* GaS [R-3m], Ru substituting for Ga, 1 in 14: rVV10 substitution energy 2.7 eV
* Hf6InSb [Pm-3], Bi substituting for Sb, 1 in 4: PET-OMat-S (machine-learned potential) substitution energy 0.9 eV
* BaAu2SiSe4 [I222], Sn substituting for Si, 1 in 4: MS1 (remark: doubtful: it includes the strain energy of another functional's geometry) substitution energy 0.3 eV
* tetragonal Ba1 O1 Sb2 Sr3 [I4mm, tetragonal], point defect N_O, site fraction 1/5: r2SCAN substitution energy 5.1 eV
* niobium gallium carbide MAX phase, point defect Sn_Ga, site fraction 1/8: r2SCAN substitution energy 0.5 eV
* rhombohedral Hf1 S6 Zr2 [R-3, rhombohedral], point defect Sn_Hf, site fraction 1/4: HSE06+D3(BJ) (remark: doubtful: it includes the strain energy of another functional's geometry) substitution energy 4.4 eV
* CuAu-ordered copper indium sulfide [P-4m2, tetragonal], point defect Bi_Cu, site fraction 1/8: optB88-vdW (remark: doubtful: it includes the strain energy of another functional's geometry) substitution energy 2.1 eV
* rhombohedral H5 K1 Rb4 [R-3m, rhombohedral], point defect Ca_Rb (site 2 of 2), site fraction 1/12: HSE06 substitution energy 0.4 eV
* Pd2Te2SeS, Cl substituting for Se in a sheet, 1 in 4: r2SCAN (remark: doubtful: it includes the strain energy of another functional's geometry) substitution energy -0.3 eV
* monoclinic Bi2 O4 Zn1 [C2/m, monoclinic], point defect Pb_Bi, site fraction 1/8: r2SCAN (remark: doubtful: the cell's symmetry or starting geometry may have kept it from a lower structure) substitution energy 1.3 eV
* hexagonal Hf5 Si3 [P6_3/mcm, hexagonal], point defect K_Hf (15-fold site), site fraction 1/20: PBEsol substitution energy 4.4 eV
* orthorhombic B3 Co1 W3 [Cmcm, orthorhombic], point defect Mo_W (15-fold site), site fraction 1/18: HSE06 substitution energy -0.2 eV
* tetragonal Cr4 Ga1 Ni1 S8 [I-4m2, tetragonal], point defect Bi_S (next to 3 Cr and 1 Ni), site fraction 1/16: LDA (remark: doubtful: it includes the strain energy of another functional's geometry) substitution energy 2.9 eV
* tetragonal Ge1 Sc2 Se4 [I4_1/amd, tetragonal], point defect In_Ge, site fraction 1/4: LDA substitution energy -0.7 eV
* 3R-molybdenum disulfide [R3m, rhombohedral], point defect Si_Mo, site fraction 1/12: HSE06+D3(BJ) (remark: doubtful: it includes the strain energy of another functional's geometry) substitution energy 4.4 eV
* hexagonal Ga1 In3 Se4 [P-6m2, hexagonal], point defect S_Se (site 1 of 4), site fraction 1/24: rVV10 substitution energy -0.2 eV